Formula, Space group, Functional, Remark, Result
Sc3Zr2TiCo6, Cmmm, DFT-PBEsol, without LO-TO splitting, ω_max(Γ) 293 cm^-1
LiCaScF6, P3, DFT (LDA), -, volume per atom 10.0 A^3/atom
BeCdSn2SbAs3, Cm, SevenNet-0 (machine-learned potential), without LO-TO splitting, ω_max(Γ) 429 cm^-1
Mg2Zn3S2Te3, R3m, PET-OMat-S (machine-learned potential), -, ΔHf -0.74 eV atom⁻¹
Ga3BSb4, R3m, hybrid DFT (HSE06), doubtful: it includes the strain energy of another functional's geometry, ΔHf 0.02 eV atom⁻¹
CaZn3Se3Te, R3m, DFT (r2SCAN), -, ΔHf -0.99 eV atom⁻¹
Y3ZrO, Pm-3m, SevenNet-l3i5 (machine-learned potential), without LO-TO splitting, ω_max(Γ) 274 cm^-1
RhAuCu4, F-43m, vdW-DF-cx, -, volume per atom 12.8 A^3/atom